DFT results

[r2SCAN+D4] MgCd4SSe4 (Imm2): average high-frequency dielectric constant = 5.815, long-wavelength refractive index n∞ averaged over polarisation directions = 2.412
[vdW-DF2] V2Ir3Sn (P4/mmm) (remark: without LO-TO splitting): maximum zone-center phonon frequency (no LO-TO splitting) = 258 1/cm
[r2SCAN] SrIn2Se4 (I422), on the lattice of CaIn2Se4: average nearest-neighbour interatomic distance = 2.693 Å, avg. NN distance at the Sr site (8 neighbors) = 3.261 Å
[r2SCAN] SrCF (C2/m): E_f = -2.22 eV per atom
[PBEsol] stannite Cu2HgSnS4, ε_biax = -0.75% in the (001) plane: mean atomic volume = 20.7 A^3/atom
[HSE06] potassium aurate (KAuO2) (Cmcm): calculated energy band gap = 3.31 eV
[PBEsol] Co3Rh (Pm-3m), using the Ir3Rh cell parameters (remark: without LO-TO splitting): maximum zone-center phonon frequency (no LO-TO splitting) = 117 1/cm
[PBEsol] InGa3BP5 (R3m) (remark: doubtful: the gap is so narrow that the bands may be crossed or inverted): calculated smallest direct gap = 0.158 eV
[PBEsol] YSc5WO12 (P1), +2% biaxial strain in the (001) plane: lowest optical phonon frequency at Γ (imaginary shown as negative) = 110.7 1/cm, average high-frequency dielectric constant = 5.159, long-wavelength refractive index n∞ averaged over polarisation directions = 2.271
[PBEsol] Ba3OS2 (P-3m1): θD from the mean sound velocity = 239.9 K
[PBEsol] CaPbTi2O6 (Amm2): E_f = -2.83 eV per atom
[HSE06] Li6Ag2B (Fm-3m): N(E) within ~0.2 eV of EF = 0.368 states/eV per atom
[mTASK] Fr2TlInI3Br (Pm) (remark: doubtful): hole effective mass (harmonic mean over directions) = 1.192 m_e
[PET-MAD-S 1.6 (machine-learned potential)] ordered Ba0.5Sr1.5PtI (Pm): mean atomic volume = 33.5 A^3/atom
[r2SCAN] Ba3Zn3AsP2H3 (R3): hole effective mass (harmonic mean over directions) = 1.109 m_e
[AM05] SrCu3Zn2 (P6/mmm), using the SrRh3Zn2 cell parameters: N(E) within ~0.2 eV of EF = 0.359 states/eV per atom
[PBEsol] CuAsS (P-3m1): compression modulus = 82 GPa
[Stillinger-Weber (force field)] Hg3STeSe (Cc): arithmetic mean of the Voigt and Reuss shear moduli = 18.08 GPa, isotropic Young's modulus in the Voigt–Reuss–Hill (VRH) scheme = 48.64 GPa, maximum zone-centre phonon frequency ω_max of the modelled cell = 333.1 1/cm, mixing energy relative to Hg3SSe2 and Hg3STe2 in the Cc structure = 3.150 meV per atom, Poisson's ratio from the Hill-averaged bulk and shear moduli = 0.345, vL (polycrystal) = 3.076 km s⁻¹
[DD-PBE0] Al2ZrO5 (Cmcm): calculated energy band gap = 7.63 eV
[PBEsol] In3Au6Bi2Sb (P1) (remark: doubtful: the cell and its end members may not have kept one structure): mixing energy relative to InAu2Sb and InAu2Bi in the Pm structure = 3.183 meV per atom
[LDA] Zr3S3Se2Te (P3m1): N(E) within ~0.2 eV of EF = 0.207 states/eV per atom
[PBEsol] Ga2NSb (Pmc2_1), at 6 GPa: mean atomic volume = 17.4 A^3/atom
[PBEsol] NaAlSnTeSe3 (P1), at 4 GPa: mean atomic volume = 25.3 A^3/atom
[r2SCAN+D4] C5N4 (R3c): calculated smallest direct gap = 6.287 eV